Simulation summary

Crystal & Space group & Method & Formation energy per atom [eV per atom] \\
\hline
monoclinic ordered Hf$_{0.5}$Zr$_{0.5}$Se$_{0.5}$S$_{2.5}$ & Pm, No. 6 & r²SCAN+rVV10 & -1.4 \\